DFT results

With r2SCAN on HSE06 geometries, we obtain for Ge_Al-B_Al in AlN (charge 0, spin 1/2, about C1 symmetry, nucleus: N with 3 Al at 1.85 to 1.89 Å and 1 Ge at 2.03 Å, 2.03 Å from the atom with the most spin) (remark: this charge is never the stable one) a quadrupole coupling eQVzz/h of ¹⁴N of 1.47 MHz and a net spin on the atom (in its Voronoi cell) of 0.179 electrons.